Task: estimate the PET-MAD-S 1.6 (machine-learned potential) result for HfSiC$_2$ (P6$_3$mc, #186).
Answer: minimum optical phonon frequency ω$_{min}$ at the Γ point (imaginary modes negative) 52.09 cm⁻¹

In experiments on LuGaO3 (phase not stated), the density is 8.8 g/cm³.
Q: What does PBE give for LuGaO$_3$ (I4/mcm, #140)?
A: The ρ$_{calc}$ is 8.870 g/cm3, the avg. NN distance r$_{NN}$ is 2.014 Å, the unit-cell edge length a is 5.383 Å, the c-axis lattice parameter is 7.564 Å and the mean distance d$_{avg}$ of the 6 nearest atoms from the Ga site is 1.962 Å.

Q: What does PBEsol give for Ge$_2$CTe$_6$ (C222, #21)?
A: The ρ$_{calc}$ is 4.458 g/cm3, the avg. NN distance r$_{NN}$ is 2.402 Å, the unit-cell edge length a is 6.781 Å, the lattice constant b is 13.38 Å, the c-axis lattice parameter is 7.576 Å and the average Te-site bond length (first coordination sphere) is 2.425 Å.

Q: What does PBEsol give for ScInN$_2$ (R$\bar{3}$m, #166) (-1.6% equibiaxial strain in (0001))?
A: The minimum optical phonon frequency ω$_{min}$ at the Γ point (imaginary modes negative) is 138.2 cm⁻¹, the mean high-frequency relative permittivity is 8.959 and the direction-averaged n(0) is 2.993.

Q: What does PBEsol give for Mg$_2$ZnSTe$_2$ (P3m1, #156)?
A: The m$_e$* is 0.15 mₑ.

Q: What does PBE give for YVN$_2$Br$_2$ (R3m, #160)?
A: The m$_e$* is 5.55 mₑ.

Q: What does PBE give for PtTi (P4/mmm, #123) (at the lattice parameters of PtFe)?
A: The near-Fermi-level density of states (DOS, window half-width ≈ 0.4 eV) is 1.066 states/eV per atom.

Task: estimate the PBE+D3(BJ) result for Ga$_4$TeSe$_3$ (P3m1, #156) ([1$\bar{1}$00] axis strained by +1.5%, remaining dimensions unchanged).
Answer: avg. NN distance r$_{NN}$ 2.497 Å, shortest Se nearest-neighbour distance 2.510 Å and maximum distance from Se to its first-shell neighbors 2.523 Å

Task: estimate the SCAN result for W$_3$MoSe$_8$ (Pmm2, #25) (+1.6% uniaxial deformation along [100]).
Answer: calculated minimum direct energy gap 1.265 eV

Q: What does PBEsol give for Ba$_3$HfTi$_2$O$_9$ (Amm2, #38)?
A: The m$_e$* is 0.81 mₑ.

Q: What does LDA give for Ti$_3$C$_2$Ge MAX phase (remark: doubtful: the average over energy may be far from the value at the Fermi level itself, and can even change the other way)?
A: The near-Fermi-level density of states (DOS, window half-width ≈ 0.4 eV) is 0.314 states/eV per atom.

Q: What does PBEsol give for MgSnSi$_2$O$_7$ (C2, #5)?
A: The calculated minimum direct energy gap is 3.236 eV.